Computed values

At the PBEsol ΔSCF on r2SCAN+rVV10 geometries level, a C atom (bonded to H, O and C, and to 2 Mo of the surface) of intact adsorbed MeCHO on clean Mo(110) (surface coverage 0.89 nm⁻²) shows a C 1s core-level binding energy relative to EF (calibrated against one experimental peak) of 285.63 eV.

At the DD-r2SCAN level, hydrogen in an interstitial position neighboring a vacant carbon site in 3C-silicon carbide (most stable configuration of each charge state) (remark: not checked against measurements) shows a lowest principal value of the elastic dipole tensor for q = +1, EF = E_VBM (positive = expansive) of -7.8 eV, an intermediate principal value of the elastic dipole tensor (positive = expansive) for charge state +1, Fermi level at the VBM of -1.0 eV and a P1 in the +1 charge state for EF = Ev (elastic dipole principal values ordered P1 ≥ P2 ≥ P3, positive for dilatation of the crystal) of 13.1 eV.